formula & symmetry & theory & computed smallest valence-to-conduction band gap at the same k-point [eV] \\
\hline
tetragonal Ba2ZrHfO6 & P4/mmm & r2SCAN & 4.014 \\